DFT results

[HSE06 on r²SCAN geometries] a-InGaZnO₄ (low density, 5.53 g/cc), In atom (bonded to 5 O; 3.57 Å from the defect) at interstitial H (charge +1; as a hydroxyl; nearest metals Zn at 2.4 Å, Zn at 2.5 Å, Zn at 2.7 Å, In at 3.1 Å and Ga at 3.4 Å) (remark: such values missed their lab check, which had only other elements; a learned potential made the glass; includes a lasting rearrangement of the glass): ¹¹⁵In nuclear quadrupole coupling constant (C_Q) = 201 MHz